Simulation summary

Ba2Ag2Al2Ga3Sn (No. 5) was studied in r²SCAN, where its avg. distance from Ga to its 4 NNs equals 2.704 angstrom and its avg. distance from Sn to its 4 NNs equals 2.901 angstrom.

HgAl2Ga2Sb4Te (No. 6) was studied in r²SCAN, where its avg. distance from Ga to its 4 NNs equals 2.672 angstrom and its avg. distance from Al to its 4 NNs equals 2.678 angstrom.

InGa3S4 (No. 8) was studied in rev-vdW-DF2, where its avg. distance from Ga to its 4 NNs equals 2.404 angstrom and its avg. distance from In to its 4 NNs equals 2.535 angstrom.

Within r²SCAN, Cu4Ga3FeS8 (No. 5) is found to have an avg. distance from Ga to its 4 NNs of 2.292 angstrom and an avg. distance from Fe to its 4 NNs of 2.287 angstrom.

Within r²SCAN+D3(BJ), InGaS2 (No. 12) is found to have an avg. distance from Ga to its 4 NNs of 2.403 angstrom and an avg. distance from In to its 4 NNs of 2.547 angstrom.

Ga6PAs2Sb3 (Cm) was studied in HSE, where its avg. distance from Ga to its 4 NNs equals 2.544 angstrom.

Within r²SCAN, In6Ga3BP4As6 (No. 5) is found to have an avg. distance from Ga to its 4 NNs of 2.489 angstrom and an avg. distance from B to its 4 NNs of 2.133 angstrom.

Within HSE, In2GaAlP2As2 (No. 5) is found to have an avg. distance from Ga to its 4 NNs of 2.419 angstrom and an avg. distance from In to its 4 NNs of 2.590 angstrom.

Within HSE, Ba2CaGa2P4 (No. 12) is found to have an avg. distance from Ga to its 4 NNs of 2.447 angstrom.

InGaS3 (No. 9) was studied in r²SCAN, where its avg. distance from Ga to its 4 NNs equals 2.299 angstrom and its avg. distance from In to its 4 NNs equals 2.479 angstrom.

InAl2GaP3As (Pm) was studied in HSE, where its avg. distance from Ga to its 4 NNs equals 2.422 angstrom and its avg. distance from Al to its 4 NNs equals 2.398 angstrom.

Within r²SCAN, In3GaAlAs3Sb2 (Cm) is found to have an avg. distance from Ga to its 4 NNs of 2.604 angstrom and an avg. distance from In to its 4 NNs of 2.707 angstrom.